Ba2Al3Si (Pmm2) was studied in r2SCAN, where its bulk modulus equals 44 GPa.

orthorhombic Rb2MgO2 (Ibam, #72) was studied in r²SCAN+rVV10, where its density equals 4.06 g/cm³, its energy above competing phases equals 10 meV/atom and its cohesive energy equals 3.72 eV/atom.

A nitrogen interstitial in orthorhombic HoSeBr (Pmmn, #59) was studied in r²SCAN+rVV10, against HSE06's band edges (remark: 4f levels left out), where its defect's donor level, below the conduction-band bottom equals 2.68 eV, its defect's acceptor level, above the valence-band top equals 1.10 eV and its defect's deepest level, from the nearer band edge equals 1.10 eV.

Within r2SCAN, hexagonal manganese arsenide (elements: metals) (remark: another defect is cheaper) is found to have an energy of the cheapest swap of two unlike atoms of 4.13 eV.

Within r²SCAN+rVV10, the (021) surface of Ac3InSe6 (Cmc21) is found to have a surface energy of 0.6 J/m².

The (001) surface of Dy3NSe3 (Pnma) was studied in r²SCAN+D4, where its surface energy equals 0.6 J/m².

Within r²SCAN+rVV10, against HSE06's band edges, V on As's site in Ge2As2Se5 (P-3m1) is found to have a defect's acceptor level, above the valence-band top of 0.18 eV and a defect's deepest level, from the nearer band edge of 0.18 eV.

Within r²SCAN+rVV10, the (111) surface of brannerite-type ZnV2O6 (C2/m) is found to have a surface energy of 0.9 J/m².

Within r2SCAN, Y3RuGa3 (Cmcm) is found to have a density of 6.45 g/cm³, an energy above competing phases of 33 meV/atom, a cohesive energy of 4.55 eV/atom and a states at Fermi level of 0.52 per eV per atom.

orthorhombic Sc2Te3 (scandium(III) telluride) (Fddd, #70) (treated as non-magnetic) was studied in r2SCAN, where its calculated band gap equals 0.3 eV.

tetragonal Hg4ZnTeSe4 (I-4m2, #119) was studied in r²SCAN+rVV10, where its density equals 7.60 g/cm³, its energy above competing phases equals 36 meV/atom, its cohesive energy equals 2.11 eV/atom and its states at Fermi level equals 0.01 per eV per atom.

Within r2SCAN, tetragonal Y5Zn2Bi (I4/mcm, #140) (remark: the magnetic order is undecided) is found to have a magnetic moment of 0.0 μB per atom.